HSE06 predicts that Au2SbTe (P-6m2) (on the lattice of Cu2SbTe) (remark: doubtful) has an average Fermi velocity of 11.77 10⁵ m/s. OFR2 gives CaLaPdCu (Amm2) (remark: doubtful: it includes the strain energy of another functional's geometry) a formation energy from the elements of -0.5 eV per atom. r2SCAN gives In<sub>3</sub>AlN<sub>3</sub>P (#8) (remark: without LO-TO splitting) a highest optical phonon frequency at Γ of 644 cm^-1. r2SCAN+D3(BJ) gives lithium tetrathioantimonate (#121) a formation energy from the elements of -1.1 eV per atom.